With transition-state theory on r2SCAN+rVV10, we obtain for the reaction SiMe3(NMe2) → SiMe3* + NMe2* (SiMe3(NMe2) = (dimethylamino)trimethylsilane) on clean Ru(10-10) surface (0.92 nm² cell, gas at 10 Pa) (remark: this method missed its lab check on sticking probabilities; r2SCAN+rVV10's magnetism here may be an artefact; with estimated vibrations) a log10 of the prefactor of the reaction from the adsorbed state in s⁻¹ (250 °C) of 12.7 and a log10 of the rate constant of the reaction from the adsorbed state in s⁻¹ (250 °C) of 2.5.
Calculations on the reaction O-H* + RuO4 → O-RuO3(OH)* at a full inhibitor layer of acetic acid (bound by AcOH + OH* → C2H3O2* + H2O; 3.4 per nm²) on a-SiO2 (4.1 OH/nm²) (1.45 nm² cell, gas at 10 Pa) with transition-state theory on r2SCAN+rVV10 (remark: not checked against measurements; one patch of a glass that a learned potential made; the slab has a lower form; with estimated vibrations) yield a log10 of the prefactor of the reaction from the adsorbed state in s⁻¹ (250 °C) of 11.2 and a log10 of the rate constant of the reaction from the adsorbed state in s⁻¹ (250 °C) of -4.5.
With transition-state theory on r2SCAN+rVV10, we obtain for the reaction C4H12NSi* + H2O → C4H13NSi + OH* at a full inhibitor layer of bis(dimethylamino)dimethylsilane (bound by SiMe2(NMe2)2 → SiC4H12N* + C2H6N*; 1.3 per nm²) on clean W(110) surface (1.48 nm² cell, gas at 10 Pa) (remark: this method missed its lab check on layers' densities and losses; the products lie above the transition state; with estimated vibrations) a log10 of the prefactor of the reaction from the adsorbed state in s⁻¹ (250 °C) of 12.6 and a log10 of the rate constant of the reaction from the adsorbed state in s⁻¹ (250 °C) of 11.4.